Task: estimate the r²SCAN result for Ni5Co2V [Fmm2].
Answer: E_form -0.03 eV per atom

Q: What does r2SCAN+rVV10 give for C7H5ClO2Ru [P21/c]?
A: The E_form is -0.28 eV per atom.

Q: What does r²SCAN give for Sc8Ag2Sn [C2/m]?
A: The E_form is -0.24 eV per atom.

Task: estimate the r2SCAN+rVV10 result for HfInF5 [Immm].
Answer: E_form -3.31 eV per atom

Q: What does r2SCAN+rVV10 give for PuAgCs2Br6 [P-3m1]?
A: The E_form is -1.73 eV per atom.

Task: estimate the r2SCAN+rVV10 result for C12H8Cl2N4Pd [P21/c].
Answer: E_form 0.00 eV per atom

Q: What does r²SCAN give for ZnNi3Ti2 [P4/mmm]?
A: The E_form is -0.34 eV per atom.

Task: estimate the r²SCAN result for Ga8In [I4/mmm].
Answer: E_form 0.14 eV per atom